Within RPBE//rev-vdW-DF2, the reaction Ni(EtCp)2* → Ni(cyclo[C(CHCH3)CHCHCHCH])(EtCp)* + H* on Al/Ni-terminated NiAl(110) precovered with 21.9 Ni per nm² (A = 1.64 nm²) (remark: the program warned about an electronic state; it binds differently on the clean surface) is found to have an energy of the transition state less that on the clean surface, both relative to the gas of -1.15 eV. The etch step CF4(g) → CF3 (on 1 Rh) + F (on 3 Rh) (CF4 breaking its C-F bond) on bare Rh(111) (0.99 nm² cell) was studied in r²SCAN+rVV10 (remark: r2SCAN+rVV10's magnetism here may be an artefact), where its Bader charge of the reacting C atom at the transition state equals 2.16 e and its Bader charge of the reacting F atom at the transition state equals -0.64 e. Be on C's site next to interstitial C in C (space group Fd-3m) (charge -1, spin 1/2, about C1 symmetry, nucleus: Be with 5 C at 1.59 to 1.82 Å, part of the defect, 1.59 Å from the atom with the most spin) was studied in HSE (remark: this charge is never the stable one), where its net p spin on the atom (in its PAW sphere) equals 0.001 electrons. perovskite BaZrO3 with 1 Zr replaced by Zn and 2 Ba by La in a supercell of 8 formula units (0 K clamped monodomain response, lowest-energy atomic arrangement found, zero-stress geometry in P1, axes a_pc ≤ b_pc ≤ c_pc) was studied in GGA-PBEsol (remark: not checked against measurements; the cell is polar, so this may be a frozen ferroelectric's response), where its permittivity between fields of ±1 MV/cm (along b) equals 47.1, its polarization induced by 1 MV/cm (along b, in the stiffer sense) equals 3.93 μC/cm², its energy density stored at 1 MV/cm (along b, in the stiffer sense) equals 1.95 J/cm³, its polarization induced by 1 MV/cm (along b, in the softer sense) equals 4.23 μC/cm² and its energy density stored at 1 MV/cm (along b, in the softer sense) equals 2.15 J/cm³. the gas-phase dissociative ionization e⁻ + InMe2(SMe) → InMe2 + SMe⁺ (rearranged) + 2 e⁻ was studied in CCSD(T)//ωB97X-D3(BJ) (remark: not checked against measurements), where its thermochemical threshold energy at 0 K equals 11.05 eV. Ca on Al's site next to Zr on Al's site in alpha-Al2O3 (space group R-3c) (charge -1, spin 1/2, about C3 symmetry, nucleus: Ca with 6 O at 2.09 to 2.29 Å, part of the defect, 2.84 Å from the atom with the most spin) was studied in HSE, where its quadrupole coupling eQVzz/h of ⁴³Ca equals -4.42 MHz, its field-gradient asymmetry η equals 0.00, its net spin on the atom (in its Voronoi cell) equals 0.048 electrons, its net s spin on the atom (in its PAW sphere) equals 0.002 electrons and its net d spin on the atom (in its PAW sphere) equals 0.036 electrons. Within ωB97M-V//r²SCAN+rVV10, the etch reaction 1/2 La2O3(s) + 3 HCl(g) + pyridine(g) → LaCl3(py)(g) + 1.5 H2O(g) (py = pyridine) of bulk La2O3 crystal (space group P-3m1) (remark: only r2SCAN+rVV10 has a lab check's verdict) is found to have an overall reaction energy per atom removed of -0.76 eV. The reaction Si-O + CH3OH → Si-OCH3 + H-O of one molecule with one Si-O bond in a-SiO2 (1 OH per 6 Si, Si36O75H6 supercell) (attack at the Si of one SiO4 unit, 1.64 Å bond taken as typical, leaving O shared by 2 Si with a bridging angle of 132°) was studied in r²SCAN on r²SCAN+rVV10 geometries (remark: not checked against measurements; the glass is a bond-switching model; includes a lasting rearrangement of the glass), where its energy of the molecule beside the bond before it reacts (relative to the free gas and the empty glass) equals -0.12 eV.